Computed values

HISS + transition-state theory with a kT/h prefactor gives a C DB with three Si nearest neighbours near the interface of SiO2/4H-SiC, polar faces (0.8 Å into the 4H-SiC from interface 2, the C face, (000-1), of 4H-SiC against SiO2, total charge 0, reaction: C• + H2S → C-SH + H) (remark: one path at one site in one model; the bonds that change differ from those named; not checked against measurements) a log10 of the zero-point-corrected forward rate per second (at 125 °C) of -14.0 and a log10 of the zero-point-corrected forward rate per second (at 400 °C) of -2.8.
r2SCAN with HSE06 band edges predicts that vanadium incorporated on the magnesium sublattice in ordered Mg0.25Zn0.75Se [P-43m] (ordered structure, atoms exchanged with the bulk elements) (remark: not checked against measurements) has a formation energy with Fermi level in mid gap of 1.54 eV and a most stable charge with Fermi level in mid gap of 1 e.